When the gas-phase dissociative ionization e⁻ + BMe(NMe2) → BMe + NMe2⁺ + 2 e⁻ is calculated with B2GP-PLYP-D3(BJ)//ωB97X-D3(BJ) (remark: not checked against measurements; a ground state's spin is unsure; the ion is taken intact, though it has a lower isomer), the E_th (thermochemical, 0 K) is 13.03 eV.
We ran B2GP-PLYP-D3(BJ)//ωB97X-D3(BJ) on the gas-phase dissociative electron attachment e⁻ + AlH(OtBu) → AlH + OtBu⁻ (remark: not checked against measurements) and found that its E_th (thermochemical, 0 K) is 1.78 eV.
We ran r2SCAN-D4//ωB97X-D3(BJ) on the gas-phase dissociative ionization e⁻ + Nb(NtBu)H2 → Nb(NtBu)H⁺ + H + 2 e⁻ (remark: not checked against measurements) and found that its E_th (thermochemical, 0 K) is 9.54 eV.
We ran PBE0-D3(BJ)//ωB97X-D3(BJ) on e + W(C₆H₆)(CO)₂ → C₆H₆ + W(CO)₂+ + 2e (dissociative ionization, gas phase) (remark: not checked against measurements; a ground state's spin is unsure) and found that its E_th (thermochemical, 0 K) is 10.86 eV.
We ran B2GP-PLYP-D3(BJ)//ωB97X-D3(BJ) on the gas-phase dissociative electron attachment e⁻ + RuHCl3 → RuHCl2⁻ + Cl (remark: not checked against measurements; a ground state's spin is unsure) and found that its E_th (thermochemical, 0 K) is 0.08 eV.
When the gas-phase dissociative electron attachment e⁻ + SnMe2(OMe) → SnMe2 + OCH3⁻ is calculated with PBE0-D3(BJ)//ωB97X-D3(BJ) (remark: not checked against measurements), the E_th (thermochemical, 0 K) is 0.79 eV.
When the gas-phase dissociative electron attachment e⁻ + EtCpH → C6H7⁻ (SMILES [CH2]C1=CC=CC1) + CH3 (parent molecule: 1-ethylcyclopentadiene) is calculated with r2SCAN-D4//ωB97X-D3(BJ) (remark: not checked against measurements), the E_th (thermochemical, 0 K) is 2.06 eV.
We ran ωB97M-V//ωB97X-D3(BJ) on the gas-phase dissociative electron attachment e⁻ + Hf(OtBu)4 → Hf(OtBu)3⁻ + OtBu (remark: not checked against measurements) and found that its E_th (thermochemical, 0 K) is 4.91 eV.
When the SiHClI⁺ + Br + 2e⁻ channel in electron ionization of gaseous SiHClBrI is calculated with r2SCAN-D4//ωB97X-D3(BJ) (remark: not checked against measurements), the E_th (thermochemical, 0 K) is 11.45 eV.
When the gas-phase dissociative electron attachment e⁻ + Pt(MeCp)Me3 → PtMe3⁻ + MeCp is calculated with r2SCAN-D4//ωB97X-D3(BJ) (remark: not checked against measurements), the E_th (thermochemical, 0 K) is 1.23 eV.
We ran r2SCAN-D4//ωB97X-D3(BJ) on the I⁻ + GaH₂⁺ ion-pair channel of gas-phase GaH₂I under electron impact (remark: not checked against measurements) and found that its E_th (thermochemical, 0 K) is 7.43 eV.
We ran B2GP-PLYP-D3(BJ)//ωB97X-D3(BJ) on the gas-phase dissociative ionization e⁻ + Sc(vinyl)Cl2 → ScCl2 + C2H3⁺ + 2 e⁻ (remark: not checked against measurements) and found that its E_th (thermochemical, 0 K) is 12.27 eV.
We ran r2SCAN-D4//ωB97X-D3(BJ) on the gas-phase dissociative electron attachment e⁻ + MnI(CO)5 → Mn(CO)5 + I⁻ (remark: not checked against measurements) and found that its E_th (thermochemical, 0 K) is -0.83 eV.
We ran r2SCAN-D4//ωB97X-D3(BJ) on the gas-phase electron-impact dissociative ionization Ti(CF₃)Cl₃ + e⁻ → CF₃⁺ + TiCl₃ + 2e⁻ (remark: not checked against measurements) and found that its E_th (thermochemical, 0 K) is 11.23 eV.
We ran B2GP-PLYP-D3(BJ)//ωB97X-D3(BJ) on the formation of H⁻ and neutral BH₂(py) by DEA to BH₃(py) in the gas phase (py: pyridine) (remark: not checked against measurements) and found that its E_th (thermochemical, 0 K) is 2.54 eV.
When the gas-phase ion-pair formation e⁻ + triaz → (CH3)2CHNNNC(CH3)2⁺ + H⁻ + e⁻ (parent molecule: the neutral radical of the 1,3-diisopropyltriazenido ligand) is calculated with B2GP-PLYP-D3(BJ)//ωB97X-D3(BJ) (remark: not checked against measurements), the E_th (thermochemical, 0 K) is 8.52 eV.
When the gas-phase DEA reaction SiHFCl + e⁻ → SiFCl + H⁻ is calculated with ωB97M-V//ωB97X-D3(BJ) (remark: not checked against measurements), the E_th (thermochemical, 0 K) is 0.94 eV.
We ran CCSD(T)//ωB97X-D3(BJ) on the F-loss channel forming SBr⁻ in DEA to gaseous SFBr (remark: not checked against measurements) and found that its E_th (thermochemical, 0 K) is 0.86 eV.
When the F-loss channel forming Ta(NH₂)⁻ in DEA to gaseous TaF(NH₂) is calculated with PBE0-D3(BJ)//ωB97X-D3(BJ) (remark: not checked against measurements; a ground state's spin is unsure), the E_th (thermochemical, 0 K) is 6.15 eV.
When the gas-phase dissociative ionization e⁻ + InMe(PH3) → In(PH3)⁺ + CH3 + 2 e⁻ is calculated with r2SCAN-D4//ωB97X-D3(BJ) (remark: not checked against measurements), the E_th (thermochemical, 0 K) is 7.34 eV.
When the gas-phase dissociative ionization e⁻ + TeCl(OMe) → TeCl⁺ + OCH3 + 2 e⁻ is calculated with CCSD(T)//ωB97X-D3(BJ) (remark: not checked against measurements), the E_th (thermochemical, 0 K) is 11.15 eV.
We ran B2GP-PLYP-D3(BJ)//ωB97X-D3(BJ) on the gas-phase DEA reaction SiHF₃ + e⁻ → SiF₃ + H⁻ (remark: not checked against measurements) and found that its E_th (thermochemical, 0 K) is 3.67 eV.
We ran CCSD(T)//ωB97X-D3(BJ) on the gas-phase dissociative electron attachment e⁻ + SnH2Et2 → SnH2Et⁻ + C2H5 (remark: not checked against measurements) and found that its E_th (thermochemical, 0 K) is 1.00 eV.
We ran ωB97M-V//ωB97X-D3(BJ) on the gas-phase dissociative electron attachment e⁻ + RhCl2Br → RhCl2 + Br⁻ (remark: not checked against measurements; a ground state's spin is unsure) and found that its E_th (thermochemical, 0 K) is -1.81 eV.
We ran ωB97M-V//ωB97X-D3(BJ) on the gas-phase dissociative ionization e⁻ + GeCl(NMe2)2 → GeCl(NMe2) + NMe2⁺ + 2 e⁻ (remark: not checked against measurements; a ground state's spin is unsure; the ion is taken intact, though it has a lower isomer) and found that its E_th (thermochemical, 0 K) is 9.68 eV.
When the gas-phase dissociative ionization e⁻ + tmeda → (CH3)2NCH2CH2N(CH2)CH3 + H⁺ + 2 e⁻ (parent molecule: tetramethylethylenediamine) is calculated with CCSD(T)//ωB97X-D3(BJ), the E_th (thermochemical, 0 K) is 17.50 eV.
We ran CCSD(T)//ωB97X-D3(BJ) on the dissociative (e,2e) reaction of gas-phase GeClBr₂ leading to neutral GeBr₂ and the Cl⁺ ion (remark: not checked against measurements) and found that its E_th (thermochemical, 0 K) is 14.88 eV.
We ran PBE0-D3(BJ)//ωB97X-D3(BJ) on the gas-phase dissociative ionization e⁻ + AuMe(PF3) → AuMe + PF3⁺ + 2 e⁻ (remark: not checked against measurements) and found that its E_th (thermochemical, 0 K) is 12.70 eV.
When the Cl⁻ + SnFCl₂⁺ ion-pair channel of gas-phase SnFCl₃ under electron impact is calculated with B2GP-PLYP-D3(BJ)//ωB97X-D3(BJ) (remark: not checked against measurements), the E_th (thermochemical, 0 K) is 9.05 eV.
We ran r2SCAN-D4//ωB97X-D3(BJ) on the gas-phase dissociative ionization e⁻ + SnCl3(OtBu) → SnCl2(OtBu) + Cl⁺ + 2 e⁻ (remark: not checked against measurements) and found that its E_th (thermochemical, 0 K) is 16.53 eV.
When the gas-phase ion-pair formation e⁻ + CuCp(CNMe) → CuCp⁺ + CNMe⁻ (as loosely held pieces) + e⁻ (CNMe: methyl isocyanide) is calculated with r2SCAN-D4//ωB97X-D3(BJ) (remark: not checked against measurements), the E_th (thermochemical, 0 K) is 10.14 eV.
We ran PBE0-D3(BJ)//ωB97X-D3(BJ) on the O₂CH-loss channel giving rearranged [Cu(O₂CH)]⁻ in gas-phase DEA to Cu(O₂CH)₂ (remark: not checked against measurements) and found that its E_th (thermochemical, 0 K) is 2.26 eV.